Calculated properties

Calculations on CaMnPtGe2 in I-4m2 with r2SCAN yield a volume of 18.4 Å³/atom.
Calculations on AuCu₂SbS₄ in I4̄2m with r2SCAN yield an energy of formation of -0.18 eV/atom.